Crystal & Space group & System & Theory & Remark & Result \\
\hline
triclinic InPO4·H2O & P-1 & hole carriers & HSE06+SOC & The holes are so heavy that they may hop rather than move in bands, which the calculation assumes & absolute Seebeck coefficient S(T = 300 K) at doping level N = 1e+18 cm⁻³ 728 μV/K; absolute Seebeck coefficient S(T = 300 K) at doping level N = 1e+19 cm⁻³ 530 μV/K; absolute Seebeck coefficient S(T = 300 K) at doping level N = 1e+20 cm⁻³ 334 μV/K; absolute Seebeck coefficient S(T = 300 K) at doping level N = 1e+21 cm⁻³ 150 μV/K \\
lanarkite-type Pb2O(SeO4) & - & hole carriers & r2SCAN+SOC & - & absolute Seebeck coefficient S(T = 300 K) at doping level N = 1e+18 cm⁻³ 637 μV/K; absolute Seebeck coefficient S(T = 300 K) at doping level N = 1e+19 cm⁻³ 439 μV/K; absolute Seebeck coefficient S(T = 300 K) at doping level N = 1e+20 cm⁻³ 244 μV/K; absolute Seebeck coefficient S(T = 300 K) at doping level N = 1e+21 cm⁻³ 86 μV/K \\
trigonal rubidium hexafluorozirconate & P-3m1 & electrons as charge carriers & r2SCAN+SOC & The electrons are so heavy that they may hop rather than move in bands, which the calculation assumes & absolute Seebeck coefficient S(T = 300 K) at doping level N = 1e+18 cm⁻³ -727 μV/K; absolute Seebeck coefficient S(T = 300 K) at doping level N = 1e+19 cm⁻³ -529 μV/K; absolute Seebeck coefficient S(T = 300 K) at doping level N = 1e+20 cm⁻³ -334 μV/K; absolute Seebeck coefficient S(T = 300 K) at doping level N = 1e+21 cm⁻³ -160 μV/K \\
orthorhombic Ba2ZnSb2 & Ibam & hole carriers & HSE06+SOC & - & absolute Seebeck coefficient S(T = 300 K) at doping level N = 1e+18 cm⁻³ 455 μV/K; absolute Seebeck coefficient S(T = 300 K) at doping level N = 1e+19 cm⁻³ 263 μV/K; absolute Seebeck coefficient S(T = 300 K) at doping level N = 1e+20 cm⁻³ 102 μV/K; absolute Seebeck coefficient S(T = 300 K) at doping level N = 1e+21 cm⁻³ 38 μV/K \\
Ba3MgSi2O8 & P-3 & electrons & r2SCAN+SOC & - & absolute Seebeck coefficient S(T = 300 K) at doping level N = 1e+18 cm⁻³ -578 μV/K; absolute Seebeck coefficient S(T = 300 K) at doping level N = 1e+19 cm⁻³ -381 μV/K; absolute Seebeck coefficient S(T = 300 K) at doping level N = 1e+20 cm⁻³ -194 μV/K; absolute Seebeck coefficient S(T = 300 K) at doping level N = 1e+21 cm⁻³ -61 μV/K \\
tetragonal BaAu2O4 & I41/a & hole carriers & HSE06+SOC & - & absolute Seebeck coefficient S(T = 300 K) at doping level N = 1e+18 cm⁻³ 696 μV/K; absolute Seebeck coefficient S(T = 300 K) at doping level N = 1e+19 cm⁻³ 500 μV/K; absolute Seebeck coefficient S(T = 300 K) at doping level N = 1e+20 cm⁻³ 313 μV/K; absolute Seebeck coefficient S(T = 300 K) at doping level N = 1e+21 cm⁻³ 170 μV/K \\
C6H12Li2O12S2 & P-1 & holes & r2SCAN+SOC & The holes are so heavy that they may hop rather than move in bands, which the calculation assumes & absolute Seebeck coefficient S(T = 300 K) at doping level N = 1e+18 cm⁻³ 752 μV/K; absolute Seebeck coefficient S(T = 300 K) at doping level N = 1e+19 cm⁻³ 554 μV/K; absolute Seebeck coefficient S(T = 300 K) at doping level N = 1e+20 cm⁻³ 354 μV/K; absolute Seebeck coefficient S(T = 300 K) at doping level N = 1e+21 cm⁻³ 146 μV/K \\
tetragonal CuMg14AlO16 & P4/mmm & hole carriers & r2SCAN+SOC & The undoped crystal's own electrons and holes change the coefficient by 10 μV/K or more up to 10¹⁹ per cm³ at 900 K, and the second set's often at heavier doping and lower temperature too. Those values, of which some even have their sign reversed, hang on the gap, and on giving electrons and holes the same relaxation time. r2SCAN usually makes a gap too narrow. HSE06 gives these bands a gap of 2.36 eV & absolute Seebeck coefficient S(T = 300 K) at doping level N = 1e+18 cm⁻³ 699 μV/K; absolute Seebeck coefficient S(T = 300 K) at doping level N = 1e+19 cm⁻³ 500 μV/K; absolute Seebeck coefficient S(T = 300 K) at doping level N = 1e+20 cm⁻³ 300 μV/K; absolute Seebeck coefficient S(T = 300 K) at doping level N = 1e+21 cm⁻³ 86 μV/K \\
trigonal HgGeSe & P3m1 & hole carriers & r2SCAN+SOC & The undoped crystal's own electrons and holes change the coefficient by 10 μV/K or more up to 10¹⁹ per cm³ at 300 K, up to 10²⁰ at 600 K and up to 10²⁰ at 900 K, and the second set's often at heavier doping and lower temperature too. Those values, of which some even have their sign reversed, hang on the gap, and on giving electrons and holes the same relaxation time. r2SCAN usually makes a gap too narrow. HSE06 gives these bands a gap of 0.20 eV & absolute Seebeck coefficient S(T = 300 K) at doping level N = 1e+18 cm⁻³ 27 μV/K; absolute Seebeck coefficient S(T = 300 K) at doping level N = 1e+19 cm⁻³ 212 μV/K; absolute Seebeck coefficient S(T = 300 K) at doping level N = 1e+20 cm⁻³ 93 μV/K; absolute Seebeck coefficient S(T = 300 K) at doping level N = 1e+21 cm⁻³ 20 μV/K \\
monoclinic BaAg2SnSe2S2 & C2 & hole carriers & r2SCAN+SOC & The undoped crystal's own electrons and holes change the coefficient by 10 μV/K or more up to 10¹⁸ per cm³ at 900 K, and the second set's often at heavier doping and lower temperature too. Those values hang on the gap, and on giving electrons and holes the same relaxation time. r2SCAN usually makes a gap too narrow. HSE06 gives these bands a gap of 1.10 eV & absolute Seebeck coefficient S(T = 300 K) at doping level N = 1e+18 cm⁻³ 389 μV/K; absolute Seebeck coefficient S(T = 300 K) at doping level N = 1e+19 cm⁻³ 200 μV/K; absolute Seebeck coefficient S(T = 300 K) at doping level N = 1e+20 cm⁻³ 63 μV/K \\
triclinic Ca5Mo2N7 & P-1 & hole carriers & HSE06+SOC & - & absolute Seebeck coefficient S(T = 300 K) at doping level N = 1e+18 cm⁻³ 675 μV/K; absolute Seebeck coefficient S(T = 300 K) at doping level N = 1e+19 cm⁻³ 476 μV/K; absolute Seebeck coefficient S(T = 300 K) at doping level N = 1e+20 cm⁻³ 277 μV/K; absolute Seebeck coefficient S(T = 300 K) at doping level N = 1e+21 cm⁻³ 74 μV/K \\
trigonal P2TeO6F2 & P-3 & electrons as charge carriers & r2SCAN+SOC & The electrons are so heavy that they may hop rather than move in bands, which the calculation assumes & absolute Seebeck coefficient S(T = 300 K) at doping level N = 1e+18 cm⁻³ -716 μV/K; absolute Seebeck coefficient S(T = 300 K) at doping level N = 1e+19 cm⁻³ -518 μV/K; absolute Seebeck coefficient S(T = 300 K) at doping level N = 1e+20 cm⁻³ -321 μV/K; absolute Seebeck coefficient S(T = 300 K) at doping level N = 1e+21 cm⁻³ -135 μV/K \\